Calculated properties

When Cl-covered RuAl(110) at a coverage of 16.0 Cl atoms/nm², starting from the clean surface (1.00 nm² cell) is calculated with r²SCAN+rVV10 (remark: a rebuilt layer, which a real surface needn't reach; r2SCAN+rVV10's magnetism here may be an artefact), the mean Bader charge after the modification (surface Al bonded to 1 Cl of the added atoms) is 1.93 e.
We ran r²SCAN+rVV10 on amorphous InGaZnO₄ with OH (rearranged, 5.2 HCl adsorbed per nm²) (1.16 nm² cell) (remark: a rebuilt layer, which a real surface needn't reach; one patch of a glass that a learned potential made) and found that its mean Bader charge after the modification (surface Zn bonded to 1 Cl of the added atoms) is 1.29 e, its mean length of the intact back bonds to O before the modification (surface Zn bonded to 1 Cl of the added atoms) is 1.989 Å and its mean length of the intact back bonds to O after the modification (surface Zn bonded to 1 Cl of the added atoms) is 1.982 Å.